Computed values

| compound | space group | theory | remark | ω<sub>max</sub>(Γ) [cm⁻¹] |
|---|---|---|---|---|
| BaZnOSe | Pm, No. 6 | SevenNet-l3i5 (machine-learned potential) | without LO-TO splitting | 530 |
| TiSi4C5 | I-4m2 | PET-OMat-S (machine-learned potential) | without LO-TO splitting | 865 |